a free-standing (100) film of 8 cation layers cut from tetragonal (P42/nmc) Hf0.5Zr0.5O2, indexed on a 3.6 × 3.6 × 5.2 Å cell, Hf and Zr in alternate planes, at -3% biaxial strain, bare
functional: r2SCAN+rVV10
remark: not checked against measurements; the film left that phase as it relaxed, and what it became depends on the search
mean cation–anion bond length in cation layer 1 (numbered from the higher-vacuum-level side): 2.109 angstrom
mean cation–anion bond length in cation layer 2 (numbered from the higher-vacuum-level side): 2.118 angstrom
mean cation–anion bond length in cation layer 3 (numbered from the higher-vacuum-level side): 2.139 angstrom
mean cation–anion bond length in cation layer 4 (numbered from the higher-vacuum-level side): 2.128 angstrom
mean cation–anion bond length in cation layer 5 (numbered from the higher-vacuum-level side): 2.127 angstrom
mean cation–anion bond length in cation layer 6 (numbered from the higher-vacuum-level side): 2.141 angstrom

W (110), bare, MoCl5 adsorbed on a full inhibitor layer of ethanol (bound by EtOH → C2H5O* + ½ H2; 6.7 per nm²), less one molecule per cell,, A = 1.48 nm², P = 10 Pa
functional: transition-state theory on rev-vdW-DF2//r2SCAN+rVV10
remark: not checked against measurements; each molecule is taken to wait as the bound ion; it binds more strongly between the inhibitors; the adsorbed precursor is ionized, so this holds only at about one per cell; the reference layer relaxed to a lower form; with estimated vibrations
base-10 logarithm of the equilibrium fractional coverage of the intact adsorbate at 400 °C, without reactions: -0.7

dissociation of adsorbed CH₃C(CH₂)CH₂ into adsorbed CH₃C(CH)CH₂ and H on Mo(110)
functional: harmonic transition-state theory on rev-vdW-DF2
remark: this method missed its lab check on barriers
decadic logarithm of the forward rate coefficient in s⁻¹ at 200 °C: 9.1
decadic logarithm of the forward rate coefficient in s⁻¹ at 300 °C: 9.9
decadic logarithm of the forward rate coefficient in s⁻¹ at 400 °C: 10.5
log10 of the reverse rate coefficient in s⁻¹ per surface site at 300 °C, for unit coverages of the reacting species: 5.8

Pt (111), bare, reaction MoCl5 → MoCl4* + Cl* at a full inhibitor layer of acetic acid (bound by AcOH → C2H3O2* + ½ H2; 7.2 per nm²), less one molecule per cell,, 1.67 nm² supercell
functional: r2SCAN+rVV10
remark: not checked against measurements; the adsorbed precursor is ionized, so this holds only at about one per cell; the inhibitors move aside, over an unknown barrier
activation barrier from the adsorbed state: 1.41 eV

gas-phase reaction Ir(MeCp)(cod) → Ir(MeCp) + cod, cod: 1,5-cyclooctadiene
functional: r2SCAN-D4//PBE0-D3(BJ)
remark: not checked against measurements
reaction enthalpy Δ_rH at T = 298 K: 493.4 kJ/mol

cleavage of hydrogen from surface-bound SiHCl, with SiCl and H both staying adsorbed, on TaSi₂(101̄2) terminated by silicon
functional: harmonic transition-state theory on rev-vdW-DF2
remark: this method missed its lab check on barriers
decadic logarithm of the forward rate coefficient in s⁻¹ at 200 °C: 13.0
decadic logarithm of the forward rate coefficient in s⁻¹ at 300 °C: 13.1
decadic logarithm of the forward rate coefficient in s⁻¹ at 400 °C: 13.1
log10 of the reverse rate coefficient in s⁻¹ per surface site at 300 °C, for unit coverages of the reacting species: 10.6

a free-standing (-111) film of 5 cation layers cut from monoclinic (P21/c) HfO2, with 2 H2O taken up on each face per 44 Å² cell
functional: r2SCAN+rVV10
remark: not checked against measurements
layer-averaged cation Bader charge (cation layer 1 from the surface, mean of top and bottom): 2.65 e
layer-averaged cation Bader charge (cation layer 2 from the surface, mean of top and bottom): 2.66 e
layer-averaged cation Bader charge (cation layer 3 from the surface, mean of top and bottom): 2.66 e

the reaction SiH3SiH2SiH2* → SiH3SiH2* + SiH2* on Si-terminated tetragonal MoSi2(112)
functional: optB88-vdW//rev-vdW-DF2
remark: not checked against measurements
reaction energy for separately adsorbed reactants and products: -0.43 eV

RhSi (Pnma), Si on Rh's site
functional: r2SCAN + dilute-defect thermodynamics with r2SCAN vibrations
remark: not checked against measurements
lg c_d at thermal equilibrium, 400 °C, stoichiometric material, c_d per lattice site: -20.5
log₁₀ of the thermal-equilibrium defect concentration per lattice site at 400 °C for an 0.2 at.% Rh excess: -40.0
log₁₀ of the thermal-equilibrium defect concentration per lattice site at 400 °C for an 0.2 at.% Si excess: -2.7

amorphous porous organosilicate (SiCOH) with a 2:3 molar ratio of methyl groups to silicon (Si₂₇C₁₈O₄₅H₅₄ structural model), one H2O molecule, at the transition state in the bottleneck of one simulation cell, centered 2.07 Å from the nearest atom of the unperturbed glass, shortest contact H···O 1.98 Å
functional: r2SCAN+rVV10
remark: the glass is a bond-switching model
harmonic wavenumber ν̃ of the highest-frequency guest mode in a rigid glass matrix: 3800 cm-1
2nd highest guest harmonic frequency in the frozen-host approximation: 3700 cm-1
3rd highest harmonic frequency of the guest (host atoms fixed): 1610 cm-1
4th highest harmonic normal-mode frequency of the gas species with the glass network fixed: 500 cm-1
5th highest harmonic normal-mode frequency of the gas species with the glass network fixed: 440 cm-1
6th highest harmonic normal-mode frequency of the gas species with the glass network fixed: 350 cm-1

the gas-phase dissociative ionization e⁻ + TeBr3 → TeBr2⁺ + Br + 2 e⁻
functional: CCSD(T)//ωB97X-D3(BJ)
remark: not checked against measurements
thermochemical onset at 0 K: 9.56 eV

zinc-blende SiGe, Hᵢ defect, atomically ordered alloy, global-minimum geometry for each charge state q
functional: r2SCAN
remark: not checked against measurements
lowest of the three principal elastic dipole components, charge +1, Fermi level pinned to the VBM (positive = lattice dilation): 4.2 eV
intermediate principal value of the elastic dipole tensor (positive = expansive) for charge state +1, Fermi level at the VBM: 4.2 eV
largest principal value of the elastic dipole tensor in charge state +1 with the Fermi level at the VBM (positive for lattice expansion): 8.7 eV

dissociative electron ionisation of an isolated SnCl₃(NCO) molecule giving neutral SnCl₂(NCO), Cl⁺ and 2 outgoing electrons
functional: ωB97M-V//ωB97X-D3(BJ)
remark: not checked against measurements
thermochemical onset at 0 K: 16.58 eV

gaseous GeMe3Cl, name: chlorotrimethylgermane
functional: binary-encounter-Bethe (BEB) theory on Hartree-Fock orbitals with an ωB97M-V threshold
remark: not checked against measurements
maximum total EI cross section: 15.3 Å²
electron energy at the ionization cross section maximum: 70 eV

gaseous Ni(OMe), name: methoxonickel
functional: ωB97M-V//ωB97X-D3(BJ)
remark: a ground state's spin is unsure; an electronic state is unsure
energy change on structural relaxation of the anion after vertical electron attachment: -0.14 eV

gaseous TaI5
functional: PBE0-D3(BJ)
molecular dipole: 0.00 D
highest occupied molecular orbital (HOMO) level: -7.27 eV
computed E_LUMO − E_HOMO: 3.41 eV
E_ZPE: 8.3 kJ/mol
molar entropy in the standard state at 298 K: 478 J/(mol K)

the reaction Ti(N(CH3)2)2(C2H5)Cl* + H* → Ti(N(CH3)2)2Cl* + C2H6* on Al-terminated γ-TiAl(110)
functional: optB88-vdW//rev-vdW-DF2
remark: the same calculation in rev-vdW-DF2 missed its lab check
reaction barrier referenced to the separately adsorbed reactants: 1.13 eV

alpha-AlF₃ (011̄2), 5-fold coordinated site, ligand transfer F* + SnCl4 → Cl* + SnFCl3, which hands Cl to a top Al atom (originally bonded to 5 F), 1.92 nm² surface cell
functional: rev-vdW-DF2//r2SCAN+rVV10
remark: not checked against measurements
pre-reaction adsorption energy, negative for a bound state: -1.10 eV

low-density non-crystalline InGaZnO₄ (mass density 5.24 g/cm³), Ga atom (bonded to 4 O at 1.82 to 1.87 Å) (the lower in coupling of 2 such), sample 8, generated by quenching, no defect introduced
functional: r2SCAN
remark: such values missed their lab check; a learned potential made the glass
⁷¹Ga NMR quadrupolar coupling parameter C_Q: -13.7 MHz
electric field gradient asymmetry parameter: 0.79

Al replacing Hf in the TiN(001)/m-HfO₂(010)/TiN(001) stack with 7.5 additional O per square nanometre, in the m-HfO₂ dielectric, 10.8 Å from the terminating plane of the electrode at interface 2, first shell of 7 O, density per area 9.4×10¹³ cm⁻²
functional: HSE06
remark: one site in one model
stable charge state for E_F at the electrode Fermi level: -1 e
number of electrons transferred from the defect to the electrode (Bader): -0.41
nearest-neighbour distance of the Al atom (Al–O): 1.86 angstrom
net Bader charge of the Al atom: 2.59 e

OH-terminated amorphous Al₂O₃ (7.2 OH nm⁻²), Mo(CO)6 adsorbed on a full inhibitor layer of benzenethiol (bound by PhSH + OH* → C6H5S* + H2O; 2.7 per nm²), A = 1.11 nm², P = 10 Pa
functional: transition-state theory on r2SCAN+rVV10
remark: not checked against measurements; one patch of a glass that a learned potential made; the slab has a lower form; with estimated vibrations
base-10 logarithm of the equilibrium fractional coverage of the intact adsorbate at 250 °C, without reactions: -5.0

gaseous MoCpH, name: (cyclopentadienyl)hydridomolybdenum
functional: ωB97X-D3(BJ)
remark: a ground state's spin is unsure
Hirshfeld atomic charge of Mo: 0.43 e
Hirshfeld (stockholder) charge of coordinated cyclopentadienyl: -0.20 e
Hirshfeld charge of the lone H atom attached to the central Mo atom: -0.23 e
integrated spin density on the Mo atom (Hirshfeld partitioning): 1.77
integrated spin density on the cyclopentadienyl moiety (Hirshfeld partitioning): 0.20
Hirshfeld atomic spin population of the lone hydrogen atom on the central molybdenum: 0.02

dissociative electron ionisation of an isolated InF(NH₂) molecule giving neutral In(NH₂), F⁺ and 2 outgoing electrons
functional: PBE0-D3(BJ)//ωB97X-D3(BJ)
remark: not checked against measurements
thermochemical onset at 0 K: 20.54 eV

nickel monoaluminide (Pm3̄m, No. 221), unsupported 4.05-nm-thick nanosheet with (110) faces, made, 20 monolayers
functional: RPBE on rescaled r2SCAN geometries
DOS at E_F: 0.440 states/(eV atom)

a-In–Ga–Zn–O with cation ratio In:Ga:Zn = 10:1:1, O atom (bonded to 4 In; to 3 In without the defect; 3.73 Å from the defect) at an O vacancy (charge 0; the missing O was bonded to 3 In; nearest metals In at 1.8 Å, In at 1.8 Å, In at 3.0 Å, In at 3.2 Å and In at 3.5 Å)
functional: HSE06 on r2SCAN geometries
remark: such values missed their lab check; a learned potential made the glass
¹⁷O C_Q: -2.51 MHz

heavily aluminum-doped 3C-SiC (F-43m, doping concentration 1.5×10²¹ cm⁻³, 3.12% C-site substitution), periodically repeated neutral dopants, lattice constants fixed at the undoped r2SCAN values, no SOC
functional: LAK on r2SCAN geometries
remark: not checked against measurements; one dopant per cell can't show mixed charge states
no. of free carriers per dopant (host conduction or valence band): 0.00

bixbyite In2O3 (Ia-3), Zn on In's site, charge +1, spin 1, on the In site with 6 O at a mean 2.19 Å, about C2 symmetry, nucleus: In with 6 O at 2.11 to 2.25 Å, 4.36 Å from the atom with the most spin, mean of 2 alike
functional: r2SCAN on HSE06 geometries
remark: a lower, rearranged state exists; the isotropic part lacks core polarization
A_iso(¹¹⁵In): -18.6 MHz
anisotropic ¹¹⁵In hyperfine interaction constant b (A∥ = a + 2b): 0.47 MHz

isolated system of one neutral cobalt atom and one neutral zirconium atom, lowest electronic state found, relative to the separated-atom limit
functional: scalar-relativistic MP2
remark: not checked against measurements; less sure, as one determinant describes the pair poorly; far from CCSD(T), as second order isn't enough
interaction energy at a separation of 1.2 Å: 27.46 eV
interaction energy at a separation of 1.8 Å: -7.115 eV

monolayer InSe on a polar monolayer of α-In2Se3-type Ga2Te3, 1×1 on 1×1 cells, the polar layer strained to fit, the polar layer's dipole away from InSe, which lies on its sixfold side
functional: rev-vdW-DF2
remark: not checked against measurements; rough, as the gap is nearly or fully closed
interlayer cohesive energy: 17.52 meV Å⁻²
interlayer spacing d (between the facing atomic planes): 3.110 angstrom
electrostatic potential jump across the slab, top minus bottom vacuum: -0.793 V

a Si vacancy near the interface of HfO2/SiO2 on Si0.75Ge0.25(001) strained to Si, 1.7 Å into the Si0.75Ge0.25 from interface 1, the upper (001) face of Si0.75Ge0.25 against SiO2, at a site bonded to 1 Ge + 3 Si, Fermi level at the VBM of Si0.75Ge0.25, against Si
functional: r2SCAN
remark: one site in one model; a nearby site is lower; a lower state of another sort isn't counted; includes a wider rearrangement of the stack; not converged with the cell's size; not checked against measurements
E_f (q = -2): 3.96 eV

gas-phase ion-pair formation e⁻ + MoCl5(NHMe) → MoCl4(NHMe)⁺ + Cl⁻ + e⁻
functional: PBE0-D3(BJ)//ωB97X-D3(BJ)
remark: not checked against measurements
thermochemical onset at 0 K: 6.45 eV

the MnP-type NiSi(010) / about 5 Å of melt-quenched TiN / MnP-type NiSi(010) junction, the lowest in energy of 3 small samples, listed from the bottom up, close-packed rows parallel
functional: PBEsol + Landauer transport
remark: the same calculation in r2SCAN missed its lab check on sharp joins of pure metals; a learned potential made the glass; the film has reacted with the leads
resistance–area product (RA): 4.06 fΩ m²
mean reflection coefficient for electrons: 70.0 %
area-normalized Landauer conductance: 0.1726 ×10¹⁵ S/m²